r2SCAN meta-GGA predicts that orthorhombic ScNiSi3 [#65] (r²SCAN geometry, c < a < b setting) has a ballistic conductance per area (across the (111) plane) of 0.442 ×10¹⁵ S/m².
r2SCAN meta-GGA gives D019 MgCd3 (r2SCAN lattice parameters and atomic positions) a ballistic conductance per area (across the (0001) plane) of 0.580 ×10¹⁵ S/m², a ballistic conductance per area (across the (10-10) plane) of 0.572 ×10¹⁵ S/m², a ballistic conductance per area (across the (11-20) plane) of 0.584 ×10¹⁵ S/m² and a ballistic conductance per area (across the (10-11) plane) of 0.597 ×10¹⁵ S/m².
r2SCAN with spin–orbit coupling gives tetragonal YCuP2 [#129] (r2SCAN lattice parameters and atomic positions) a ballistic conductance per area (across the (001) plane) of 0.0892 ×10¹⁵ S/m², a ballistic conductance per area (across the (100) plane) of 0.521 ×10¹⁵ S/m², a ballistic conductance per area (across the (110) plane) of 0.449 ×10¹⁵ S/m², a ballistic conductance per area (across the (101) plane) of 0.488 ×10¹⁵ S/m² and a ballistic conductance per area (across the (111) plane) of 0.435 ×10¹⁵ S/m².
HSE06 hybrid DFT gives orthorhombic CrB4 [#71] (r²SCAN geometry, a < b < c setting) (remark: the lattice has imaginary phonons at 295 K in one or more functionals) a ballistic conductance per area (across the (001) plane) of 0.157 ×10¹⁵ S/m², a ballistic conductance per area (across the (100) plane) of 0.0649 ×10¹⁵ S/m², a ballistic conductance per area (across the (010) plane) of 0.171 ×10¹⁵ S/m², a ballistic conductance per area (across the (110) plane) of 0.105 ×10¹⁵ S/m², a ballistic conductance per area (across the (101) plane) of 0.103 ×10¹⁵ S/m² and a ballistic conductance per area (across the (011) plane) of 0.173 ×10¹⁵ S/m².